First-principles data

formula	symmetry	system	theory	result
Li2Bi4Se7	R-3m	-	r2SCAN+rVV10	modulus of rigidity (G) 12 GPa; elastic modulus 31 GPa
Fe$_{4}$W	Fmmm	-	r2SCAN	formation enthalpy 0.1 eV atom⁻¹
K$_{3}$NaSeSCO$_{3}$	P3	-	r2SCAN	cell volume per atom 22 Å³ per atom
ZrCu$_{3}$O$_{4}$	P1	-	r2SCAN	formation enthalpy -1.7 eV atom⁻¹
Ga2ZrO5	C2/m	-	r2SCAN	magnetization M 0.0 μ_B/atom
TaZn$_{2}$Y$_{2}$N$_{5}$	Pm	-	r2SCAN	magnetization M 0.0 μ_B/atom
RbKAgO$_{4}$N	Pca2$_{1}$	start: r²SCAN	derived from DFT (r2SCAN)	E$_{g}$ (r2SCAN starting point of G0W0) 1.00 eV
Ti8C3N4	C2/m	-	r2SCAN	magnetization M 0.0 μ_B/atom
AlHTe	Immm	-	r2SCAN+rVV10	ρ$_{calc}$ 2.94 g cm⁻³; atomisation energy per atom 3.02 eV atom⁻¹
SnPdCo	P4/nmm	-	r2SCAN	cell volume per atom 16 Å³ per atom
KAu3Te2	P-3m1	-	r2SCAN+rVV10	formation enthalpy -0.3 eV atom⁻¹
SnCuCaS$_{2}$	R$\bar{3}$m	-	r2SCAN	formation enthalpy -1.0 eV atom⁻¹